First-principles data

SrGa4S7 in C2/c by PBEsol -> formation energy -0.9 eV per atom
MgTiPdIn in F-43m by rSCAN -> formation energy -0.4 eV per atom
HfV4Mo3 in P4/mmm by HSE06 (remark: doubtful: it includes the strain energy of another functional's geometry) -> formation energy 0.0 eV per atom
TaNb3P3N in Cm by r2SCAN -> formation energy -1.0 eV per atom
WCu in P63/mmc by PBEsol -> formation energy 1.2 eV per atom
Ca2Al7GaO14 in P1 by PBEsol -> formation energy -3.0 eV per atom
GaB4As3PSb in P1 by r2SCAN -> formation energy -0.1 eV per atom
Cd4BeS4Se in R3m by HSE06 -> formation energy -0.7 eV per atom